Computed values

## (0001) facet of LaF3, reaction LaBr2* + F* + HBr(g) → LaBr3* + HF(g) at a top La atom (originally bonded to 9 F), lateral cell area of 1.33 nm²
HSE06-D3(BJ)//r²SCAN+rVV10 results
remark: not checked against measurements
reaction energy for uptake of the ligand: -0.38 eV

## bare (110) surface of rutile TiO2, reaction Ti* + Htfac(g) → Ti(tfac)* + H* (on O) (tfac = trifluoroacetylacetonate) at a top Ti atom (originally bonded to 5 O), lateral cell area of 1.15 nm²
rev-vdW-DF2//r²SCAN+rVV10 results
remark: not checked against measurements; sensitive to the slab's thickness
reaction energy for uptake of the ligand: -1.76 eV

## glassy HfF4, reaction Hf(CH3)* + F* + Al(CH3)3(g) → Hf(CH3)2* + AlF(CH3)2(g) at a top Hf atom (originally bonded to 6 F), lateral cell area of 1.39 nm²
RPBE//r²SCAN+rVV10 results
remark: not checked against measurements; one site of one small amorphous model
reaction energy for uptake of the ligand: 0.20 eV

## (110) facet of ZnF2, reaction Zn(acac)* + F* + Sn(acac)2(g) → Zn(acac)2* + SnF(acac)(g) at a top Zn atom (originally bonded to 5 F), lateral cell area of 1.65 nm²
rev-vdW-DF2//r²SCAN+rVV10 results
remark: not checked against measurements; a state may be metastable; crowded by its periodic images
reaction energy for uptake of the ligand: 0.21 eV

## fluorinated β-phase Ga2O3(010) with 11.6 F per square nanometre, reaction Ga* + F* + Ga(NMe2)3(g) → Ga(NMe2)* + GaF(NMe2)2(g) at a top Ga atom (originally bonded to 3 F and 2 O), lateral cell area of 1.37 nm²
HSE06-D3(BJ)//r²SCAN+rVV10 results
remark: not checked against measurements; the surface is metastable, as it has a lower form
reaction energy for uptake of the ligand: -1.25 eV

## MgCl2(10-14), reaction Mg* + PMe3(g) → Mg(PMe3)* at a top Mg atom (originally bonded to 5 Cl), 1.56 nm² cell
HSE06-D3(BJ)//r²SCAN+rVV10 results
remark: not checked against measurements
reaction energy for uptake of the ligand: -1.22 eV

## ScF3(100) at its fivefold site, reaction Sc(acac)2* + F* + Hacac(g) → Sc(acac)3* + HF(g) at a top Sc atom (originally bonded to 5 F), 1.62 nm² cell
rev-vdW-DF2//r²SCAN+rVV10 results
remark: not checked against measurements; a state may be metastable; crowded by its periodic images; includes a rearrangement of the surface
reaction energy for uptake of the ligand: 1.79 eV

## MnCl2(10-14), reaction Mn* + Cl* + CH4(g) → Mn(CH3)* + HCl(g) at a top Mn atom (originally bonded to 5 Cl), 1.58 nm² cell
r²SCAN+rVV10 results
remark: not checked against measurements
reaction energy for uptake of the ligand: 2.71 eV

## (001) facet of CuCl2, reaction Cu(acac)* + Cl* + Hacac(g) → Cu(acac)2* + HCl(g) at a top Cu atom (originally bonded to 4 Cl), lateral cell area of 1.67 nm²
HSE06-D3(BJ)//r²SCAN+rVV10 results
remark: not checked against measurements; a lower magnetic state may exist; a state is an ion pair, not a neutral adsorbed molecule; a state may be metastable; an electron also moves, which the equation doesn't show; its electronic state is in doubt
reaction energy for uptake of the ligand: 1.40 eV

## glassy AlOF, reaction Al(Me2amd)* + F* + H(Me2amd)(g) → Al(Me2amd)2* + HF(g) (Me2amd = N,N'-dimethylacetamidinate) at a top Al atom (originally bonded to 4 F and 2 O), reconstructed surface, 1.39 nm² cell
RPBE//r²SCAN+rVV10 results
remark: not checked against measurements; a state may be metastable; one site of one small amorphous model
reaction energy for uptake of the ligand: 2.75 eV

## fluorine-terminated bixbyite-type In2O3(111) with a F surface density of 3.4 nm⁻², reaction InBr* + F* + SiBr4(g) → InBr2* + SiFBr3(g) at a top In atom (originally bonded to 3 O and 3 F), lateral cell area of 1.78 nm²
rev-vdW-DF2//r²SCAN+rVV10 results
remark: not checked against measurements; a state may be metastable
reaction energy for uptake of the ligand: -0.90 eV

## fluorinated α-Al2O3(0001), θ(F) = 10.2 nm⁻², reaction Al(acac)* + F* + Sn(acac)2(g) → Al(acac)2* + SnF(acac)(g) at a top Al atom (originally bonded to 3 F and 3 O), reconstructed surface, 1.37 nm² cell
HSE06-D3(BJ)//r²SCAN+rVV10 results
remark: not checked against measurements; crowded by its periodic images; the starting site has a lower form; the surface has many rebuilt forms, and lower ones may exist
reaction energy for uptake of the ligand: -0.87 eV

## amorphous HfO2 with 6.7 F per nm², reaction Hf(CH3)3* + F* + Al(CH3)3(g) → Hf(CH3)4* + AlF(CH3)2(g) at a top Hf atom (originally bonded to 5 F and 1 O), 1.19 nm² cell
HSE06-D3(BJ)//r²SCAN+rVV10 results
remark: not checked against measurements; a state may be metastable; one patch of a glass that a learned potential made; the surface is metastable, as it has a lower form
reaction energy for uptake of the ligand: 1.09 eV

## (100) face of β-ZrF4, reaction Zr* + F* + SiH4(g) → ZrH* + SiH3F(g) at a top Zr atom (originally bonded to 6 F), lateral cell area of 1.54 nm²
rev-vdW-DF2//r²SCAN+rVV10 results
remark: not checked against measurements
reaction energy for uptake of the ligand: 1.11 eV

## glassy AlF3, reaction Al* + F* + H2(g) → AlH* + HF(g) at a top Al atom (originally bonded to 5 F), lateral cell area of 1.39 nm²
HSE06-D3(BJ)//r²SCAN+rVV10 results
remark: not checked against measurements; one site of one small amorphous model
reaction energy for uptake of the ligand: 1.61 eV

## HfO2(-111) (monoclinic, fluorinated surface, 18.3 F/nm²), reaction Hf(NMe2)2* + F* + HNMe2(g) → Hf(NMe2)3* + HF(g) at a top Hf atom (originally bonded to already come out onto the surface, 6.3 Å from its site, and has 6 F), reconstructed surface, 1.31 nm² cell
RPBE//r²SCAN+rVV10 results
remark: not checked against measurements; the surface has many rebuilt forms, and lower ones may exist; the surface is metastable, as it has a lower form
reaction energy for uptake of the ligand: 1.21 eV